DFT results

According to rev-vdW-DF2, the band of the scissor of AsH2 bonded to Si (one mode per cell) at the reacting site after the step AsH3(g) → AsH2* + H* (at the two atoms of one dimer (bare Si and bare Si)) on clean Si(001)-2×1 (2.4 nm² cell) (remark: the product may have lower forms) has a ν̃_harm of 939 cm^-1.
At the rev-vdW-DF2 level, the band of the Mo-N stretch of N bonded to two C and Mo (mixed with the rock of CH3 bonded to C; skeletal bend at Mo bonded to three N and O; one mode per cell) at the reacting site after the step O-H* + Mo(NtBu)2(NMe2)2 → O-Mo(NtBu)2(NMe2)* + HNMe2 on α-cristobalite SiO2(101) with 4.9 single silanols per nm² (1.6 nm² cell) (remark: such values missed their lab check in r2SCAN+rVV10; the product may have lower forms) shows a ν̃_harm of 569 cm^-1.